W2Co2BP [Pmn21] was studied in PBEsol, where its atomic volume equals 11.0 Å^3/atom.